DFT results

Crystal, Symmetry, System, Theory, Result
ordered W0.75Mo0.25Te2, "P6_3/mmc, #194", "start: r²SCAN, carriers: electrons", G0W0 from r2SCAN, "electron mass by G0W0, in the lightest direction 0.58 mₑ; electron mass by G0W0, in the heaviest direction 0.60 mₑ; assured density-of-states mass of the electrons by G0W0 1.73 mₑ; complexity factor of the electrons by G0W0 5; assured complexity factor of the electrons by G0W0 5"
Pt3PdSi4S4, "R3, #146", "start: r²SCAN, carriers: electrons", G0W0 from r2SCAN, "electron mass by G0W0, in the lightest direction 1.19 mₑ; electron mass by G0W0, in the heaviest direction 1.80 mₑ; assured density-of-states mass of the electrons by G0W0 4.13 mₑ; complexity factor of the electrons by G0W0 4.4; assured complexity factor of the electrons by G0W0 4.4"
InZnMg3AsSe4, "R3m, #160", "start: r²SCAN, carriers: electrons", G0W0 from r2SCAN, "electron mass by G0W0, in the lightest direction 0.13 mₑ; electron mass by G0W0, in the heaviest direction 0.21 mₑ; assured density-of-states mass of the electrons by G0W0 0.14 mₑ; complexity factor of the electrons by G0W0 1; assured complexity factor of the electrons by G0W0 1"
AuBiPb3S5, "Cm, #8", "start: r²SCAN, carriers: electrons", G0W0 from r2SCAN, "electron mass by G0W0, in the lightest direction 0.25 mₑ; electron mass by G0W0, in the heaviest direction 1.06 mₑ; assured density-of-states mass of the electrons by G0W0 0.40 mₑ; complexity factor of the electrons by G0W0 1.2; assured complexity factor of the electrons by G0W0 1.1"
In2Zn3As2Se2S, "Imm2, #44", "start: r²SCAN, carriers: electrons", G0W0 from r2SCAN, "electron mass by G0W0, in the lightest direction 0.10 mₑ; electron mass by G0W0, in the heaviest direction 0.11 mₑ; density-of-states mass of the electrons by G0W0 0.10 mₑ; assured density-of-states mass of the electrons by G0W0 0.10 mₑ; complexity factor of the electrons by G0W0 0.9; assured complexity factor of the electrons by G0W0 0.9"
Ta3TlO8F2, "Cmmm, #65", "start: r²SCAN, carriers: electrons", G0W0 from r2SCAN, "electron mass by G0W0, in the lightest direction 0.14 mₑ; electron mass by G0W0, in the heaviest direction 0.44 mₑ; density-of-states mass of the electrons by G0W0 0.28 mₑ; assured density-of-states mass of the electrons by G0W0 0.28 mₑ; complexity factor of the electrons by G0W0 1.2; assured complexity factor of the electrons by G0W0 1.2"
ordered K0.5Na0.5NbSe2, "P-3m1, #164", "start: r²SCAN, carriers: electrons", G0W0 from r2SCAN, "electron mass by G0W0, in the lightest direction 0.50 mₑ; electron mass by G0W0, in the heaviest direction 0.94 mₑ; assured density-of-states mass of the electrons by G0W0 2.58 mₑ; complexity factor of the electrons by G0W0 6.7; assured complexity factor of the electrons by G0W0 6.7"
SnGa2ZnAs4, "I-4, #82", "start: r²SCAN, carriers: electrons", G0W0 from r2SCAN, "electron mass by G0W0, in the lightest direction 0.05 mₑ; electron mass by G0W0, in the heaviest direction 0.06 mₑ; assured density-of-states mass of the electrons by G0W0 0.05 mₑ; complexity factor of the electrons by G0W0 0.9; assured complexity factor of the electrons by G0W0 0.9"